First-principles data

formula  system  functional  remark  Bader charge of the reacting Ni atom at the transition state [e]  Bader charge of the reacting O atom at the transition state [e]  Bader charge of the reacting C atom at the transition state [e]  Bader charge of the reacting F atom at the transition state [e]
unpassivated NiO(100) surface  etch step COF2(g) → COF (on 1 Ni and 1 O) + F (on 2 Ni), with the surface's Ni-O parted (COF2 breaking its C-F bond), simulation cell with a 1.38 nm² cross-section parallel to the surface  r²SCAN+rVV10  no Hubbard U; the saddle covers only a later part of the step; the saddle covers only part of the step; the saddle may be that of another motion  1.31  -1.29  2.40  -0.75